First-principles data

| Crystal | Symmetry | System | Functional | Remark | net μ_spin per cell [μB] | max. atomic spin moment m_s [μB] |
|---|---|---|---|---|---|---|
| 2H-BaNiO3 | P63/mmc | Sc substituting for Ni, 1 in 6 | r2SCAN | - | 1 | 0.089 |
| LiFeC2O6 | R-3 | point defect P_O, 1 in every 24 substituted | r2SCAN | not the ground state | 17 | 4.052 |
| MgHgS2 | I-42d | As substituting for S, 1 in 16 | N12 | doubtful | 0.113 | 0.029 |
| RbKAuP | Amm2 | point defect C_P (4-fold site), 1 in every 8 substituted | PBEsol | - | 1 | 0.271 |